First-principles data

Crystal; Symmetry; Theory; Result
PdV2O6; C2/c, No. 15; DFT-r2SCAN; "density 4.03 g/cm³; energy above competing phases 21 meV/atom; cohesive energy 5.42 eV/atom"
K2Pb2Ge2O7; P-3; r2SCAN+rVV10; "density 5.56 g/cm³; energy above competing phases -33 meV/atom; cohesive energy 4.58 eV/atom"
InGaAl2O6; C2/c, No. 15; DFT-r2SCAN; "density 4.79 g/cm³; energy above competing phases 104 meV/atom; cohesive energy 5.48 eV/atom"
Sm2Rh3Zn; R-3m, No. 166; DFT-r2SCAN; "density 10.36 g/cm³; energy above competing phases -16 meV/atom; states at Fermi level 0.58 per eV per atom"
TiIrZn; P-3m1, No. 164; DFT-r2SCAN; "density 11.83 g/cm³; cohesive energy 5.01 eV/atom; states at Fermi level 0.356 per eV per atom"
Zr6ZnTe2; P-62m, No. 189; DFT-r2SCAN; "density 7.34 g/cm³; energy above competing phases -40 meV/atom; cohesive energy 5.08 eV/atom; states at Fermi level 0.41 per eV per atom"
Ag8Cu8Zn8RhSn7Se32; C2, No. 5; r2SCAN+rVV10; "density 5.79 g/cm³; energy above competing phases 53 meV/atom; cohesive energy 3.35 eV/atom; states at Fermi level 0.04 per eV per atom"
Hf3Zn3C; Fd-3m, No. 227; DFT-r2SCAN; "density 11.36 g/cm³; energy above competing phases -26 meV/atom; cohesive energy 5.02 eV/atom; states at Fermi level 0.57 per eV per atom"